Calculated properties

crystal	space group	system	method	remark	result
CuAl₂PN₄	I4̄2m, No. 121	-	r2SCAN	-	B_0 219 GPa
Ho₄PtAl	F4̄3m, No. 216	-	r2SCAN	-	average vacancy-set energy 1.50 eV
ordered Ga₀.₅Al₀.₅Te(112̄0) surface	R3m, No. 160	-	r2SCAN+rVV10	-	surface energy 0.70 J/m2
Al₂S₃	R32, No. 155	-	vdW-DF3-opt2	-	interlayer sliding barrier 0.22 meV Å⁻²; interlayer sliding barrier (at the harder gap if there are two) 0.22 meV Å⁻²
AlZr₃Si₂Te₃(001) surface	Pmmn, No. 59	-	r2SCAN	on (001), nearest to Te and Zr	energy barrier for dissociating gaseous H₂ on the surface (r²SCAN) 2.03 eV; transition-state energy E_TS for dissociative adsorption of H₂ (r²SCAN) 2.03 eV; E_FS(H₂ dissociation, adjacent fragments, r²SCAN) 1.59 eV
Cd₄ZnBe₃S₈	C2, No. 5	-	r2SCAN+rVV10	-	Fröhlich polaron coupling constant α_e of conduction-band electrons 0.66; binding energy of the large electron polaron 28.3 meV; effective mass of the large electron polaron 0.279 mₑ; Fröhlich α_h 1.16; static dielectric constant used in the polaron calculation 8.8; mean LO-phonon energy E_LO 43 meV
Th₁₆Au₁₅In₁₆	I4̄3m, No. 217	-	r2SCAN	-	mean atomic volume 27.6 Å³/atom
LiZn₂Be₂AlS₆	Pna2₁, No. 33	-	r2SCAN	-	m*_DOS,e 1.66 mₑ; hole density-of-states effective mass 2.09 mₑ; minimum interband spacing to the next-higher band over near-edge electron states 0.00 eV; electron effective mass in the lightest direction 0.36 mₑ; maximum directional electron effective mass 2.77 mₑ; magnitude of the exchange splitting of the conduction band edge 0.00 eV
In2P3N7	C2	-	r2SCAN	-	calculated E_g (direct) 2.88 eV
Bi₃Mn₂SbSeS₇	Cm, No. 8	-	r2SCAN+rVV10	without LO-TO splitting	highest phonon wavenumber at q = 0 (without LO–TO splitting) 297 cm-1
Ti₃IrO(010) surface	Cmcm, No. 63	-	r2SCAN	-	surface energy 2.00 J/m2
MgZn₂As₂	P3̄m1, No. 164	-	r2SCAN+rVV10	-	B_0 72 GPa
La₄HfN₅	R3̄m, No. 166	dilute O solute	r2SCAN	-	N-site substitutional solution enthalpy of O -6.59 eV; solution energy of O on the N site at saturation -0.06 eV; relaxation volume of O on the N site -4.6 Å3
Gd₃AlO(110) surface	Pm3̄m, No. 221	-	r2SCAN	-	surface energy 1.19 J/m2
GaAsO4	P2/c	(110) surface	HSE06, with the vacuum from r2SCAN+rVV10	-	ionisation potential at the HSE06 level 9.96 eV; E_vac − E_CBM (HSE06, most stable face) 6.22 eV
RbCu₁₀MnSb₄S₁₂Cl	Fmm2, No. 42	-	HSE06	-	net spin moment 0.17 μB/atom